Calculated properties

According to PBEsol ΔSCF on r2SCAN+rVV10 geometries, a C atom (in C6H16N2Zr; bonded to 2 H, N and C; one of 2 alike) of the adsorbed product of the step O-H* + O-Zr(NEtMe)3* → (O)2Zr(NEtMe)2* + HNEtMe (earlier: Zr(NEtMe)4 binds at O-H and loses NEtMe as HNEtMe) on amorphous SiO$_{2}$ surface at a coverage of 4.1 OH per nm² (adsorbate coverage of 0.69 per nm²) (remark: its lab check passed, but had no case like this; one small patch, and a learned potential made the glass; the surface is metastable, as it has a lower form; the product may have lower forms) has a binding energy E$_{b}$ of the carbon 1s level with respect to the vacuum level of the surface without adsorbates (calibrated to one measured line) of 290.98 eV.